Compound	Space group	Theory	Resistivity times mean free path along worst axis [×10⁻¹⁶ Ω m²]
Sc2TiIr3	P4/mmm, no. 123	r2SCAN meta-GGA	31.8